* amorphous phase of In-Ga-Zn-O with 1:2:1 cation stoichiometry, Zn atom (neighbours O at 1.96, 1.96, 1.99 and 2.07 Å; nearest metal Ga at 3.00 Å; 4.67 Å from the defect) at an O vacancy (charge +1; the missing O was bonded to 1 In and 2 Ga; nearest metals Ga at 1.8 Å, Ga at 2.3 Å, In at 3.3 Å, In at 3.3 Å and Ga at 3.5 Å): LAK on r2SCAN geometries (remark: not checked against measurements; a learned potential made the glass; the isotropic part lacks core polarization; this form is never the stable one in HSE06) isotropic value of the ⁶⁷Zn hyperfine A tensor 21.7 MHz, ⁶⁷Zn hyperfine coupling A_xx (smallest-magnitude principal value) 20.7 MHz, ⁶⁷Zn hyperfine coupling A_yy (intermediate-magnitude principal value) 21.0 MHz, largest-magnitude principal value of the ⁶⁷Zn hyperfine tensor 23.2 MHz
* amorphous ternary oxide containing gallium and zinc in a mole ratio of 1 to 2, Zn atom (neighbours O at 1.98, 1.98, 2.02 and 2.36 Å; nearest metal Zn at 2.81 Å; 1.38 Å from the defect) at an O vacancy (charge +1; the missing O was bonded to 1 Ga and 2 Zn; nearest metals Zn at 1.4 Å, Ga at 1.8 Å, Zn at 3.0 Å, Zn at 3.3 Å and Ga at 3.4 Å): r2SCAN (remark: not checked against measurements; a learned potential made the glass; the isotropic part lacks core polarization; this form is never the stable one in HSE06) isotropic value of the ⁶⁷Zn hyperfine A tensor 62.2 MHz, ⁶⁷Zn hyperfine coupling A_xx (smallest-magnitude principal value) 53.4 MHz, ⁶⁷Zn hyperfine coupling A_yy (intermediate-magnitude principal value) 61.2 MHz, largest-magnitude principal value of the ⁶⁷Zn hyperfine tensor 72.0 MHz
* amorphous In-Zn oxide (In:Zn = 1:2), Zn atom (neighbours O at 1.90, 1.92 and 1.96 Å; nearest metal In at 2.86 Å; 3.41 Å from the defect) at an O vacancy holding one H (charge 0; as H on metal; the missing O was bonded to 4 Zn; nearest metals Zn at 1.7 Å, Zn at 1.8 Å, Zn at 2.3 Å, Zn at 3.2 Å and Zn at 3.4 Å): HSE06 on r2SCAN geometries (remark: not checked against measurements; a learned potential made the glass; the isotropic part lacks core polarization; this form is never the stable one in HSE06) isotropic value of the ⁶⁷Zn hyperfine A tensor -20.1 MHz, ⁶⁷Zn hyperfine coupling A_xx (smallest-magnitude principal value) -17.9 MHz, ⁶⁷Zn hyperfine coupling A_yy (intermediate-magnitude principal value) -18.7 MHz, largest-magnitude principal value of the ⁶⁷Zn hyperfine tensor -23.7 MHz
* low-density a-InGaZnO4 model with ρ = 4.75 g·cm⁻³, Zn atom (neighbours O at 1.90, 1.93 and 1.94 Å; H at 1.76 Å; nearest metal Zn at 2.92 Å; 1.76 Å from the defect) at interstitial H (charge 0; as H on metal; nearest metals Zn at 1.8 Å, Zn at 1.8 Å, In at 2.7 Å, Ga at 2.9 Å and In at 3.1 Å): LAK on r2SCAN geometries (remark: a learned potential made the glass; the structure isn't a minimum in HSE06; the isotropic part lacks core polarization; this form is never the stable one in HSE06) isotropic value of the ⁶⁷Zn hyperfine A tensor -10.1 MHz, ⁶⁷Zn hyperfine coupling A_xx (smallest-magnitude principal value) 5.6 MHz, ⁶⁷Zn hyperfine coupling A_yy (intermediate-magnitude principal value) -11.9 MHz, largest-magnitude principal value of the ⁶⁷Zn hyperfine tensor -24.1 MHz
* amorphous ternary oxide containing gallium and zinc in a mole ratio of 1 to 5, Zn atom (neighbours O at 1.94, 1.95, 1.98 and 2.02 Å; nearest metal Zn at 2.90 Å; 4.73 Å from the defect) at an O vacancy holding one H (charge 0; as H on metal; the missing O was bonded to 1 Ga and 3 Zn; nearest metals Ga at 1.6 Å, Zn at 2.0 Å, Zn at 2.1 Å, Zn at 2.8 Å and Ga at 3.2 Å): HSE06 on r2SCAN geometries (remark: not checked against measurements; a learned potential made the glass; the isotropic part lacks core polarization; this form is never the stable one in HSE06) isotropic value of the ⁶⁷Zn hyperfine A tensor 7.3 MHz, ⁶⁷Zn hyperfine coupling A_xx (smallest-magnitude principal value) 6.8 MHz, ⁶⁷Zn hyperfine coupling A_yy (intermediate-magnitude principal value) 7.0 MHz, largest-magnitude principal value of the ⁶⁷Zn hyperfine tensor 8.1 MHz
* amorphous phase of In-Ga-Zn-O with 1:3:2 cation stoichiometry, Zn atom (neighbours O at 1.92, 2.01, 2.03 and 2.25 Å; H at 1.60 Å; nearest metal Zn at 2.81 Å; 1.6 Å from the defect) at interstitial H (charge 0; as H on metal; nearest metals Zn at 1.6 Å, Ga at 2.5 Å, Zn at 2.8 Å, Ga at 3.0 Å and In at 3.2 Å): HSE06 on r2SCAN geometries (remark: a learned potential made the glass; the structure isn't a minimum in HSE06; the isotropic part lacks core polarization; this form is never the stable one in HSE06) isotropic value of the ⁶⁷Zn hyperfine A tensor 24.6 MHz, ⁶⁷Zn hyperfine coupling A_xx (smallest-magnitude principal value) 0.1 MHz, ⁶⁷Zn hyperfine coupling A_yy (intermediate-magnitude principal value) 18.6 MHz, largest-magnitude principal value of the ⁶⁷Zn hyperfine tensor 55.0 MHz
* amorphous In-Ga-Zn oxide (In:Ga:Zn = 1:3:6), Zn atom (neighbours O at 1.91, 2.04 and 2.08 Å; nearest metal Zn at 2.58 Å; 2.01 Å from the defect) with the most spin in its sphere at an O vacancy holding one H (charge 0; as H on metal; the missing O was bonded to 4 Zn; nearest metals Zn at 2.0 Å, Zn at 2.0 Å, Zn at 2.0 Å, Zn at 2.2 Å and Zn at 3.2 Å): LAK on r2SCAN geometries (remark: not checked against measurements; a learned potential made the glass; it may ionize in a larger cell; the isotropic part lacks core polarization; this form is never the stable one in HSE06) isotropic value of the ⁶⁷Zn hyperfine A tensor 417 MHz, ⁶⁷Zn hyperfine coupling A_xx (smallest-magnitude principal value) 404 MHz, ⁶⁷Zn hyperfine coupling A_yy (intermediate-magnitude principal value) 406 MHz, largest-magnitude principal value of the ⁶⁷Zn hyperfine tensor 440 MHz
* amorphous phase of In-Ga-Zn-O with 5:1:6 cation stoichiometry, Zn atom (neighbours O at 1.99, 1.99, 2.00 and 2.05 Å; H at 1.96 Å; nearest metal Ga at 2.77 Å; 1.96 Å from the defect) at an O vacancy holding two H (charge +1; as two H on metals; the missing O was bonded to 4 Zn; nearest metals Zn at 1.8 Å, Zn at 1.9 Å, Zn at 1.9 Å, Zn at 2.1 Å and Ga at 3.5 Å): LAK on r2SCAN geometries (remark: a learned potential made the glass; the structure isn't a minimum in HSE06; the isotropic part lacks core polarization; this form is never the stable one in HSE06) isotropic value of the ⁶⁷Zn hyperfine A tensor -10.7 MHz, ⁶⁷Zn hyperfine coupling A_xx (smallest-magnitude principal value) -6.7 MHz, ⁶⁷Zn hyperfine coupling A_yy (intermediate-magnitude principal value) -8.9 MHz, largest-magnitude principal value of the ⁶⁷Zn hyperfine tensor -16.6 MHz
* amorphous In-Ga-Zn oxide (In:Ga:Zn = 1:1:2), Zn atom (neighbours O at 1.99, 2.03, 2.05 and 2.07 Å; H at 1.71 Å; nearest metal Zn at 2.91 Å; 1.71 Å from the defect) at interstitial H (charge 0; as H on metal; nearest metals Zn at 1.7 Å, Zn at 1.7 Å, Ga at 2.7 Å, Zn at 3.1 Å and In at 3.2 Å): HSE06 on r2SCAN geometries (remark: a learned potential made the glass; the structure isn't a minimum in HSE06; the isotropic part lacks core polarization; this form is never the stable one in HSE06) isotropic value of the ⁶⁷Zn hyperfine A tensor -35.8 MHz, ⁶⁷Zn hyperfine coupling A_xx (smallest-magnitude principal value) -22.7 MHz, ⁶⁷Zn hyperfine coupling A_yy (intermediate-magnitude principal value) -34.9 MHz, largest-magnitude principal value of the ⁶⁷Zn hyperfine tensor -49.9 MHz
* amorphous phase of In-Ga-Zn-O with 1:1:4 cation stoichiometry, Zn atom (neighbours O at 1.88, 1.97, 2.03 and 2.17 Å; H at 1.83 Å; nearest metal Zn at 2.84 Å; 1.83 Å from the defect) at interstitial H (charge 0; as H on metal; nearest metals Zn at 1.8 Å, Zn at 2.1 Å, Ga at 2.4 Å, Zn at 2.4 Å and Zn at 2.9 Å): r2SCAN (remark: a learned potential made the glass; the isotropic part lacks core polarization; this form is never the stable one in HSE06) isotropic value of the ⁶⁷Zn hyperfine A tensor -38.8 MHz, ⁶⁷Zn hyperfine coupling A_xx (smallest-magnitude principal value) -24.9 MHz, ⁶⁷Zn hyperfine coupling A_yy (intermediate-magnitude principal value) -39.4 MHz, largest-magnitude principal value of the ⁶⁷Zn hyperfine tensor -52.2 MHz
* amorphous ternary oxide containing indium and zinc in a mole ratio of 1 to 1, Zn atom (neighbours O at 1.93, 1.95 and 2.06 Å; H at 1.71 Å; nearest metal Zn at 2.82 Å; 1.71 Å from the defect) at an O vacancy holding two H (charge +1; as two H on metals; the missing O was bonded to 2 In and 1 Zn; nearest metals Zn at 1.8 Å, In at 2.1 Å, In at 2.2 Å, In at 3.2 Å and In at 3.4 Å): LAK on r2SCAN geometries (remark: a learned potential made the glass; the structure isn't a minimum in HSE06; the isotropic part lacks core polarization; this form is never the stable one in HSE06) isotropic value of the ⁶⁷Zn hyperfine A tensor -1.2 MHz, ⁶⁷Zn hyperfine coupling A_xx (smallest-magnitude principal value) -4.6 MHz, ⁶⁷Zn hyperfine coupling A_yy (intermediate-magnitude principal value) -13.9 MHz, largest-magnitude principal value of the ⁶⁷Zn hyperfine tensor 14.9 MHz
* amorphous ternary oxide containing indium and zinc in a mole ratio of 1 to 3, Zn atom (neighbours O at 1.96, 1.96, 2.14, 2.25 and 2.45 Å; H at 2.00 Å; nearest metal Zn at 2.74 Å; 2.0 Å from the defect) at interstitial H (charge 0; as H on metal; nearest metals Zn at 1.7 Å, Zn at 2.0 Å, Zn at 2.2 Å, Zn at 2.7 Å and Zn at 2.8 Å): HSE06 on r2SCAN geometries (remark: a learned potential made the glass; the structure isn't a minimum in HSE06; the isotropic part lacks core polarization; this form is never the stable one in HSE06) isotropic value of the ⁶⁷Zn hyperfine A tensor -28.2 MHz, ⁶⁷Zn hyperfine coupling A_xx (smallest-magnitude principal value) -24.2 MHz, ⁶⁷Zn hyperfine coupling A_yy (intermediate-magnitude principal value) -28.9 MHz, largest-magnitude principal value of the ⁶⁷Zn hyperfine tensor -31.4 MHz
* amorphous Ga-Zn oxide (Ga:Zn = 1:1), Zn atom (neighbours O at 1.91, 1.91 and 2.00 Å; nearest metal Zn at 2.80 Å; 4.52 Å from the defect) at an O vacancy (charge +1; the missing O was bonded to 2 Ga and 1 Zn; nearest metals Ga at 1.9 Å, Zn at 1.9 Å, Ga at 2.5 Å, Zn at 3.0 Å and Ga at 3.4 Å): HSE06 on r2SCAN geometries (remark: not checked against measurements; a learned potential made the glass; the isotropic part lacks core polarization; this form is never the stable one in HSE06) isotropic value of the ⁶⁷Zn hyperfine A tensor 6.5 MHz, ⁶⁷Zn hyperfine coupling A_xx (smallest-magnitude principal value) 6.1 MHz, ⁶⁷Zn hyperfine coupling A_yy (intermediate-magnitude principal value) 6.3 MHz, largest-magnitude principal value of the ⁶⁷Zn hyperfine tensor 7.2 MHz
* amorphous ternary oxide containing gallium and zinc in a mole ratio of 2 to 1, Zn atom (neighbours O at 1.86, 1.86 and 1.92 Å; H at 1.68 Å; nearest metal Zn at 3.08 Å; 1.68 Å from the defect) at interstitial H (charge 0; as H on metal; nearest metals Zn at 1.7 Å, Zn at 2.8 Å, Ga at 3.2 Å, Ga at 3.3 Å and Ga at 3.4 Å): LAK on r2SCAN geometries (remark: a learned potential made the glass; the isotropic part lacks core polarization; this form is never the stable one in HSE06) isotropic value of the ⁶⁷Zn hyperfine A tensor -87.0 MHz, ⁶⁷Zn hyperfine coupling A_xx (smallest-magnitude principal value) -54.0 MHz, ⁶⁷Zn hyperfine coupling A_yy (intermediate-magnitude principal value) -96.0 MHz, largest-magnitude principal value of the ⁶⁷Zn hyperfine tensor -112 MHz